{"formula": "YPtGe2", "sg": "Immm, No. 71", "xc": "r²SCAN", "interband part of Im ε(ω) at a photon energy of 3 eV": 15, "interband part of Im ε(ω) at a photon energy of 5 eV": 9.6}
{"formula": "Sc2MnGa3", "sg": "Fmmm, No. 69", "xc": "r²SCAN", "Mn-site Vzz [×10²¹ V/m²]": 7.30, "(Vxx − Vyy)/Vzz at the Mn site": 0.03, "absolute value of eQV_zz/h at the manganese nucleus [MHz]": 58.2, "highest ν_NQR(Mn) [MHz]": 17.5}